According to GGA-PBEsol, In2AlNAs2 in P3m1 has a Debye temperature from elastic constants of 278.6 K. According to GGA-PBEsol, MgCdZnTe$_{3}$ in R3m has a Debye temperature from elastic constants of 179.0 K. According to GGA-PBEsol, BaPdTe$_{2}$ in I$\bar{4}$m2 has a Debye temperature from elastic constants of 187.1 K. According to GGA-PBEsol, VW$_{2}$MoSi$_{8}$ in Pmmm has a Debye temperature from elastic constants of 655.6 K. According to GGA-PBEsol, LaHf$_{2}$Cu$_{3}$In$_{6}$ in C2/m has a Debye temperature from elastic constants of 265.1 K. At the PET-MAD-S 1.6 (machine-learned potential) level, Hf2TaNb5S12 in P1 shows a Debye temperature from elastic constants of 339.7 K. According to GGA-PBEsol, ScAlN$_{2}$ in C2/m has a Debye temperature from elastic constants of 703.3 K. According to HSE, ScAgAl in P$\bar{6}$m2 has a Debye temperature from elastic constants of 396.1 K. According to GGA-PBEsol, Pd$_{5}$IrAg$_{2}$ in P2/m has a Debye temperature from elastic constants of 310.2 K. According to GGA-PBEsol, VCrC in P3m1 has a Debye temperature from elastic constants of 760.9 K. At the HSE level, Ba$_{2}$AuO$_{3}$ in Immm shows a Debye temperature from elastic constants of 275.9 K. According to r²SCAN, Na$_{3}$LiBr$_{4}$ in Pm$\bar{3}$m has a Debye temperature from elastic constants of 239.3 K.